Simulation summary

With DFT-r2SCAN, we obtain for Hf on Ga's site with added H near the interface of amorphous HfO2 on amorphous InGaZnO4 (2.9 Å into the amorphous InGaZnO4 from interface 1) (remark: one site in one model; not checked against measurements) a binding energy (positive if bound) relative to interstitial H 5.8 Å into the amorphous InGaZnO4, Fermi level at the VBM of amorphous InGaZnO4 of -0.51 eV, a binding energy (positive if bound) relative to interstitial H 5.8 Å into the amorphous InGaZnO4, Fermi level at mid-gap of amorphous InGaZnO4 of -0.51 eV and an Eb (positive if bound) vs. interstitial H 5.8 Å into amorphous InGaZnO4, EF at the conduction band minimum of amorphous InGaZnO4 of -0.51 eV.